amorphous InGaZnO4 of low density (4.75 g/cm³), Zn atom (bonded to 4 O; 3.70 Å from the defect) at interstitial H (charge -1; as a hydroxyl; nearest metals Ga at 2.5 Å, Zn at 2.5 Å, Ga at 2.9 Å, Zn at 2.9 Å and Zn at 3.2 Å) by r2SCAN (remark: not checked against measurements; a learned potential made the glass; metals trap two of the electrons, and in HSE06 such forms are almost never as stable as charge +1; includes a lasting rearrangement of the glass; without the cell's charged background, about 0.2 eV higher per unit of positive charge; with the core hole its sign may differ) => initial-state Zn 1s binding energy relative to the average for zinc in the defect-free film 0.07 eV, Zn 1s binding energy shift without final-state effects, relative to the same atom in the absence of the defect -0.15 eV